| compound | functional | r_Ta–Si (new bond in product 1) [Å] | Mayer bond order (MBO) of the newly formed Ta–Si bond in the first product | partial atomic charge (Hirshfeld) on Ta in product 1 [e] | length of the new hydrogen–nitrogen bond in the second reaction product [Å] | BO_Mayer(H–N) of the new bond in product 2 |
|---|---|---|---|---|---|---|
| reaction of gaseous Ta((CH3)3CN)(N(CH3)2)3 and SiHCl3 to Ta((CH3)3CN)(N(CH3)2)2(SiCl3) plus HN(CH3)2 | ωB97X-D3(BJ) | 2.58 | 0.85 | 0.55 | 1.01 | 0.98 |